{"compound": "shandite Ni3Pb2S2", "method": "PBEsol", "full-QHA αV/3 at 300 K (PBEsol) [ppm/°C]": 20.5, "PBEsol thermal expansion mode cancellation ratio −α_neg/α_pos at 300 K [%]": 0.0, "mismatch of mean αL(300 K) with 21 × 10⁻⁶ K⁻¹ (DFT-PBEsol) [ppm/°C]": 3.1}
{"compound": "TmTl6", "space_group": "Fm-3m", "method": "PBEsol", "full-QHA αV/3 at 300 K (PBEsol) [ppm/°C]": 23.2, "PBEsol thermal expansion mode cancellation ratio −α_neg/α_pos at 300 K [%]": 5, "adiabatic dT/dP at T = 300 K (DFT-PBEsol) [K/GPa]": 12.1}
{"compound": "BaTaNbO6", "space_group": "P-6", "method": "PBEsol", "full-QHA αV/3 at 300 K (PBEsol) [ppm/°C]": 4.8, "PBEsol thermal expansion mode cancellation ratio −α_neg/α_pos at 300 K [%]": 33}
{"compound": "TbAl4", "space_group": "Imma", "method": "PBEsol", "full-QHA αV/3 at 300 K (PBEsol) [ppm/°C]": 14.7}
{"compound": "ZrBeB", "space_group": "I4_1md", "method": "PBEsol, fully quasi-harmonic", "full-QHA αV/3 at 300 K (PBEsol) [ppm/°C]": 6.7}
{"compound": "Li3Tl7", "space_group": "P6_3mc", "method": "PBEsol", "full-QHA αV/3 at 300 K (PBEsol) [ppm/°C]": 44.0, "PBEsol thermal expansion mode cancellation ratio −α_neg/α_pos at 300 K [%]": 0.0, "adiabatic dT/dP at T = 300 K (DFT-PBEsol) [K/GPa]": 17.8}
{"compound": "D03 TbMg3", "method": "PBEsol", "full-QHA αV/3 at 300 K (PBEsol) [ppm/°C]": 19.8, "PBEsol thermal expansion mode cancellation ratio −α_neg/α_pos at 300 K [%]": 0.0, "adiabatic dT/dP at T = 300 K (DFT-PBEsol) [K/GPa]": 9.9}
{"compound": "TbPd2PtSi", "space_group": "P4mm", "method": "PBEsol", "full-QHA αV/3 at 300 K (PBEsol) [ppm/°C]": 11.5, "PBEsol thermal expansion mode cancellation ratio −α_neg/α_pos at 300 K [%]": 0.0, "mismatch between the PBEsol mean linear thermal expansion coefficient over 300–1000 K and 8 × 10⁻⁶ K⁻¹ [ppm/°C]": 3.2}
{"compound": "MoGaB", "space_group": "I4_1/amd", "method": "PBEsol", "full-QHA αV/3 at 300 K (PBEsol) [ppm/°C]": 8.5, "PBEsol thermal expansion mode cancellation ratio −α_neg/α_pos at 300 K [%]": 0.0}
{"compound": "LaCr2B6", "space_group": "Immm", "method": "PBEsol, fully quasi-harmonic", "full-QHA αV/3 at 300 K (PBEsol) [ppm/°C]": 5.9}